Calculated properties

Y<sub>3</sub>Ba<sub>7</sub>O<sub>2</sub> (Cmmm, orthorhombic)
functional: HSEsol
density of states within about 0.4 eV of the Fermi energy: 1.207 states/eV per atom

CrVB<sub>2</sub> (C2/m, monoclinic)
functional: rSCAN
density of states within about 0.4 eV of the Fermi energy: 0.539 states/eV per atom

Al<sub>2</sub>CuNi (Imm2, orthorhombic)
functional: MACE-MPA-0 (machine-learned potential)
formation energy per atom: -0.3 eV atom⁻¹

Al<sub>8</sub>AgNi<sub>6</sub>Pt (Cmmm, orthorhombic)
functional: PET-OMat-S (machine-learned potential)
formation energy per atom: -0.6 eV atom⁻¹

copper(II) hexafluorozirconate (P-3, trigonal)
functional: rev-vdW-DF2
density of states within about 0.4 eV of the Fermi energy: 0.280 states/eV per atom
spin polarisation of the electronic states near the Fermi level: -96.59 %
maximum atom-resolved spin moment: 0.723 Bohr magnetons

CoIrAgAl3 (I4/mmm)
functional: r2SCAN meta-GGA
density of states within about 0.4 eV of the Fermi energy: 0.331 states/eV per atom

Ni<sub>2</sub>Co<sub>2</sub>RuSi<sub>10</sub> (R3m, rhombohedral), (0001) biaxial strain, ε = -3.6%
functional: MACE-MPA-0 (machine-learned potential)
volume per atom: 13 Å^3/atom

BiAuAs (P2<sub>1</sub>3, cubic)
functional: r2SCAN+SOC
volume per atom: 24 Å^3/atom

ordered Sr<sub>3</sub>Si<sub>0.75</sub>Ge<sub>0.25</sub>O (Pm, monoclinic), +3% [001] uniaxial strain
functional: HSE06 hybrid DFT
computed minimum vertical band gap: 0.984 eV

ordered InTe<sub>0.5</sub>S<sub>0.5</sub> (Ima2, orthorhombic)
functional: DFT (PBEsol)
computed band-gap energy: 0.0 eV

Au2HfSe3 (C2/m)
functional: PET-OMat-S (machine-learned potential)
volume per atom: 25 Å^3/atom

Pt7In (Fm-3m)
functional: r2SCAN meta-GGA
ρ: 19.56 g/cm³
average nearest-neighbor distance ⟨d<sub>NN</sub>⟩: 2.811 Å
lattice constant a: 7.952 Å
average nearest-neighbor distance at the 12-coordinate Pt site: 2.811 Å